Calculated properties

Within PBEsol on HSE06 geometries, a Cd substitutional in diamond (C) (charge -1, spin 1/2, about C3v symmetry, nucleus: C with 3 C at 1.49 Å and 1 Cd at 1.94 Å, with the most spin) (remark: a mean over unlike nuclei or directions) is found to have an A_iso(¹³C) of 30.9 MHz, a dipolar ¹³C hyperfine coupling constant T (A∥ = a_iso + 2T) of 39.3 MHz and a ∫(ρ↑ − ρ↓) dV over the atom's Voronoi cell of 0.317 electrons.
Within DD-PBE0 on HSE06 geometries, a Mg atom occupying a Si lattice site next to a P atom occupying a C lattice site in 4H-SiC (4H polytype, charge +1, spin 1, on the quasi-cubic site of C and the quasi-cubic site of Si, about Cs symmetry, nucleus: C with 4 Si at 1.87 to 1.90 Å, 2.85 Å from the atom with the most spin, mean of 2 alike) is found to have an A_iso(¹³C) of 4.90 MHz, a dipolar ¹³C hyperfine coupling constant T (A∥ = a_iso + 2T) of 2.84 MHz and a ∫(ρ↑ − ρ↓) dV over the atom's Voronoi cell of 0.052 electrons.